DFT results

DFT-PBEsol gives O2 Sn1 Zn1 [P1̄, #2] an a of 3.411 Å, a cell length b of 8.048 Å, a unit cell dimension c of 9.042 Å, a ρ of 6.027 g cm⁻³, an average nearest-neighbor distance of 2.008 Å and a shortest interatomic distance d_min of 1.918 Å.
DFT-r2SCAN predicts that Rh4 Sb1 Sn3 [Pm, #6] has an a of 5.826 Å, a cell length b of 3.885 Å and a unit cell dimension c of 6.588 Å.
DFT-r2SCAN gives Ru on the Co site (RuCo) in Al3 Co1 Sc4 [P4/mmm, #123] (1 out of 4) an a of 3.297 Å, a unit cell dimension c of 13.58 Å, an average nearest-neighbor distance at the 8-coordinate dopant site of 2.774 Å and a relative change in mean atomic volume of 0.221 %.
r²SCAN+D3(BJ) gives Li1 O8 [P1̄, #2] an a of 4.066 Å, a cell length b of 4.918 Å and a unit cell dimension c of 4.932 Å.
DFT-r2SCAN predicts that Nb on the Hf site (NbHf) in a sheet of Hf1 S2 Te2 Zr1 (1 out of 6) has an a of 3.775 Å, a cell length b of 6.583 Å, a thickness t measured between outermost atomic centres of 3.788 Å, an average nearest-neighbor distance at the 2-coordinate dopant site of 2.488 Å and a change in the in-plane area per atom of -1.548 %.
DFT-r2SCAN predicts that Ga1 Ni1 Ta1 [F4̄3m, #216] has an a of 5.699 Å.
DFT-r2SCAN predicts that W on the Si site (WSi) (site 3 of 7) in 21R-silicon carbide (with 14.3% tungsten) has an a of 3.086 Å, a unit cell dimension c of 54.49 Å, an average nearest-neighbor distance at the 4-coordinate dopant site of 2.044 Å and a relative change in mean atomic volume of 3.544 %.
DFT-r2SCAN gives Nb on the Ta site (NbTa) in Al1 Ta3 [Pm3̄n, #223] (1 out of 24) an a of 5.179 Å, an average nearest-neighbor distance at the 14-coordinate dopant site of 3.017 Å and a relative change in mean atomic volume of 0.025 %.